Calculated properties

PBEsol predicts that ordered Al0.5Ga0.5P0.5As0.5 (Pmm2) (3/3 superlattice) has a hole mass (harmonic mean over directions) of 0.221 m_e.
PBE predicts that ordered In0.5Ga0.5P (Pmc21) (1/1 superlattice) has a hole mass (harmonic mean over directions) of 0.178 m_e.
PBE gives Rb2Au6P2IBr (P3m1) (1 + 1 superlattice) a hole mass (harmonic mean over directions) of 0.351 m_e.
PBE predicts that SbAsFeGaO6 (R3) (1/1 superlattice) (remark: not the ground state; doubtful) has a hole mass (harmonic mean over directions) of 1.843 m_e.
PBE predicts that AlGaN2 (P3m1) (1 + 1 superlattice) has a hole mass (harmonic mean over directions) of 0.652 m_e.
PBEsol gives calcite-type GaBO3 (R-3c) (remark: doubtful) a hole mass (harmonic mean over directions) of 1.374 m_e.
PBE gives ScTlS2 (R-3m) a hole mass (harmonic mean over directions) of 0.331 m_e.
PBE+D3(BJ) predicts that GeS2 (Ibam) has a hole mass (harmonic mean over directions) of 1.722 m_e.